{"formula": "samarium oxide fluoride (SmOF)", "sg": "Pnma, #62", "xc": "v2-sregTM", "net magnetization [μB per atom]": 1.67}
{"formula": "Pb3Zr2TiO9", "sg": "Cm, #8", "case": "Pb-site Bi (BiPb) (7-fold site), 1 in 9", "xc": "MACE-MPA-0 (machine-learned potential)", "ΔE_sub [eV]": 0.51}
{"formula": "MgCdHg2Se4", "sg": "I-42m", "case": "Zn substituting for Cd, 1 in 4", "xc": "hybrid DFT (HSE06)", "ΔE_sub [eV]": -0.13}
{"formula": "InMnI3", "sg": "C2/m, #12", "xc": "hybrid DFT (HSE06)", "remark": "not the ground state", "theoretical band gap [eV]": 2.83}
{"formula": "filled skutterudite LaPt4Ge12", "case": "neutral H at an interstitial site (H(i)), 34-atom cell, from the pure elements", "xc": "r2SCAN+SOC", "remark": "doubtful: it includes the strain energy of another functional's geometry", "formation enthalpy [eV]": 0.31}
{"formula": "Pt5PbSi", "sg": "P4/mmm", "case": "Bi substituting for Si, 1 in 4", "xc": "hybrid DFT (HSE06)", "ΔE_sub [eV]": 3.53}
{"formula": "Nb6Cr7", "sg": "R-3m, #166", "case": "(10-11) face, 8.3 Å film", "xc": "hybrid DFT (HSE06)", "mean density of states in a window of roughly ±0.2 eV centred on EF [states/eV per atom]": 0.720}
{"formula": "Lu2PbCl2", "sg": "R-3m, #166", "case": "isolated sheet, 1 layer", "xc": "HSE06+D3(BJ)", "IP [eV]": 3.38}
{"formula": "LiO3", "sg": "Imm2", "case": "(010) surface, 5.0 Å film", "xc": "hybrid DFT (HSE06)", "mean density of states in a window of roughly ±0.2 eV centred on EF [states/eV per atom]": 0.131}
{"formula": "RuB", "sg": "P-6m2", "case": "(11-20) surface, 9.9 Å film", "xc": "r2SCAN+SOC", "mean density of states in a window of roughly ±0.2 eV centred on EF [states/eV per atom]": 0.416}
{"formula": "Ca2CdBi2", "sg": "Cmc21, #36", "case": "(1 0 0) face, 4.7 Å film", "xc": "vdW-DF2", "electron affinity [eV]": 4.28}
{"formula": "Zn3Sn5O8", "sg": "P4mm, #99", "xc": "r2SCAN+rVV10", "theoretical band gap [eV]": 1.29}
{"formula": "Pt3TeS2Se3", "sg": "Cm", "case": "neutral S vacancy (site 2 of 2), 27-atom cell", "xc": "HISS", "mean density of states in a window of roughly ±0.4 eV centred on EF [states/eV per atom]": 0.188}
{"formula": "MgScHfFe", "sg": "P4mm, #99", "case": "(1 1 0) face, 6.5 Å film", "xc": "WC", "workfunction [eV]": 3.27}
{"formula": "RuNi6Zn", "sg": "P4/mmm, #123", "case": "neutral vacant Ru site (VRu), 32-atom cell", "xc": "DFT-PBEsol", "mean density of states in a window of roughly ±0.4 eV centred on EF [states/eV per atom]": 1.376, "spin polarization P close to the Fermi level [%]": -9.96, "net magnetic moment of the simulation cell (spin only) [μB]": 5.759, "largest single-site spin moment (m_max) [μB]": 0.362}
{"formula": "LuAgTe2", "sg": "P-421m", "case": "(100) surface, 6.9 Å film", "xc": "HISS", "theoretical smallest direct gap [eV]": 2.452}
{"formula": "Cd6Se5Te", "sg": "P31m", "case": "(10-10) surface, 19.6 Å film", "xc": "DFT-PBEsol", "surface energy [J m⁻²]": 0.30}
{"formula": "Hf3Ir3Co3Al2In", "sg": "Imm2, #44", "xc": "DFT-PBEsol", "net magnetization [μB per atom]": 0.25}
{"formula": "MgCd3Zn2S6", "sg": "P31m, #157", "case": "(10-10) face, 6.0 Å film", "xc": "DFT-PBEsol", "IP [eV]": 6.28}
{"formula": "K3Na3Bi2", "sg": "P3m1", "xc": "hybrid DFT (HSE06)", "theoretical smallest direct gap [eV]": 0.336}
{"formula": "TaVSi", "sg": "P4/nmm, #129", "case": "(1 0 0) face, 12.3 Å film", "xc": "MS0", "theoretical band gap [eV]": 0.00}
{"formula": "MgLu2TiO6", "sg": "R-3, #148", "case": "(11-20) face, 5.4 Å film", "xc": "DFT-PBEsol", "surface energy [J m⁻²]": 1.12}
{"formula": "sillimanite (Al2SiO5)", "sg": "Pnma, #62", "case": "Al-site As (AsAl) (6-fold site), 1 in 8", "xc": "DFT (r2SCAN)", "lattice parameter a [Å]": 7.795, "unit-cell edge length b [Å]": 5.859, "lattice parameter c [Å]": 7.586, "average nearest-neighbor distance at the 6-coordinate dopant site [Å]": 2.103, "change in cell volume per atom [%]": 4.293}
{"formula": "ZrTi2Sn2S10", "sg": "C2/m, #12", "case": "isolated sheet, 1 layer", "xc": "HSE06+D3(BJ)", "theoretical band gap [eV]": 1.40}
{"formula": "Fe6CoNi", "sg": "P4/mmm, #123", "xc": "EAM (force field)", "average volume per atom [A^3/atom]": 11.6}
{"formula": "zinc orthosilicate (Zn2SiO4)", "sg": "I-42d, #122", "case": "Zn-site In (InZn), 1 in 12", "xc": "hybrid DFT (HSE06)", "remark": "doubtful: it includes the strain energy of another functional's geometry", "ΔE_sub [eV]": 2.25}
{"formula": "Ti2Co3NiAl10", "sg": "Amm2, #38", "xc": "HSE12s", "mean density of states in a window of roughly ±0.4 eV centred on EF [states/eV per atom]": 0.273, "E_mix (ref. TiNi2Al5 and TiCo2Al5, both I4/mmm) [meV/atom]": 12.79}
{"formula": "NaLuO2", "sg": "R-3m, #166", "case": "(11-20) face, 9.9 Å film", "xc": "DFT (r2SCAN)", "IP [eV]": 4.32}
{"formula": "AsSeCl", "sg": "P21/m, #11", "case": "isolated sheet, 2 layers", "xc": "HSE06+D3", "electron affinity [eV]": 4.75}
{"formula": "Ag2SiS3", "sg": "P21/c, #14", "case": "S-site Sb (SbS) (site 3 of 3), 1 in 12", "xc": "hybrid DFT (HSE06)", "lattice parameter a [Å]": 6.966, "unit-cell edge length b [Å]": 6.713, "lattice parameter c [Å]": 13.84, "avg. dopant–NN distance [Å]": 2.524, "change in cell volume per atom [%]": 4.057}
{"formula": "Hf3ZrC4", "sg": "P4/mmm, #123", "xc": "DFT-PBEsol", "mean density of states in a window of roughly ±0.2 eV centred on EF [states/eV per atom]": 0.145}
{"formula": "YAlSi", "sg": "P-62m", "case": "(10-10) surface, 6.0 Å film", "xc": "r2SCAN+SOC", "workfunction [eV]": 3.01}